Simulation summary

When α-cristobalite SiO2 (P41212) is calculated with r2SCAN, the total-energy difference E − E_P3221 is 6.72 meV atom⁻¹. We ran rigid-ion Morse (force field) on cubic GeO2 (Fm-3m) and found that its total-energy difference E − E_P3221 is 723.9 meV atom⁻¹.